| Crystal | Theory | r_Cu–H (new bond in product 1) [Å] | Mayer bond order of the new Cu-H bond in the first product | Partial atomic charge (Hirshfeld) on Cu in product 1 [e] | Length of the newly formed Si–Cl bond in the second product [Å] | MBO of the newly formed Si–Cl bond in product 2 | Hirshfeld atomic charge of Si in the second reaction product [e] |
|---|---|---|---|---|---|---|---|
| metathesis reaction CuCl + SiH(CH3)3 → CuH + SiCl(CH3)3 in the gas phase | ωB97X-D3(BJ) | 1.49 | 1.02 | 0.20 | 2.08 | 1.09 | 0.39 |